Ir thermal ALD on Ir(111) with Ir(C$_{2}$H$_{4}$)$_{2}$(acac) as precursor and HCHO as co-reactant, doses: 10 Pa for 2 s then 100 Pa for 10 s, with 5 s purges, acac: acetylacetonate by a mean-field microkinetic model on rev-vdW-DF2 (worse than guessing on published processes) (remark: this model missed its lab check; the model has no sink for the precursor's carbon, so any that stays limits growth; self-limited growth, with solid C favoured) => net Ir atom uptake per ALD cycle at 300 °C 2.0 atoms/nm², net Ir atom uptake per ALD cycle at 400 °C 1.8 atoms/nm²